Computed values

- CdAgMg (space group I4mm), wavelength: 350, thickness: 10: PBEsol plasma energy (minimum over polarisation directions) 6.47 eV, Ep,mid/Ep,max of the three principal plasma energies 1, reflectivity R(λ = 350 nm) 79 %, plasmonic quality factor −ε1/ε2 at 350 nm 2.22, CIELAB L* 87, CIELAB a* 0.00
- YSeS (space group P21/c): r2SCAN+rVV10 plasma energy (minimum over polarisation directions) 0.87 eV, solar absorptance of a flat surface 59 %, plasmonic quality factor −ε1/ε2 at 1064 nm 0.00, reflectivity R(λ = 1064 nm) 43 %, visible light transmittance of a film 10 nm thick 46 %, ΔR between polarizations at 1064 nm 33 points